Computed values

Within RPBE, Ni2Al3 (P-3m1) (D513 structure, in shear on (10-11) along [-12-10], other stresses relaxed) (remark: the indices depend on the axes' setting, which may be turned 180° about c from the usual one) is found to have a shear stress based on instantaneous area at a shear strain γ of 1.4% of 1.14 GPa, a shear stress based on instantaneous area at a shear strain γ of 3.5% of 2.81 GPa, a shear stress based on instantaneous area at a shear strain γ of 7% of 5.48 GPa, a shear stress based on instantaneous area at a shear strain γ of 10.5% of 7.97 GPa, a shear stress based on instantaneous area at a shear strain γ of 14% of 10.1 GPa and a shear stress based on instantaneous area at a shear strain γ of 17.5% of 12.0 GPa. Within r2SCAN, NiGe (Pnma) (MnP structure with b < a < c, sheared on the (010) plane in the [001] direction, remaining stresses relaxed to zero) is found to have a shear stress based on instantaneous area at a shear strain γ of 1.4% of 1.15 GPa, a shear stress based on instantaneous area at a shear strain γ of 3.5% of 2.74 GPa, a shear stress based on instantaneous area at a shear strain γ of 7% of 4.62 GPa, a shear stress based on instantaneous area at a shear strain γ of 8.8% of 5.14 GPa, a shear stress based on instantaneous area at a shear strain γ of 9.2% of 5.14 GPa and a shear stress based on instantaneous area at a shear strain γ of 9.6% of 4.99 GPa.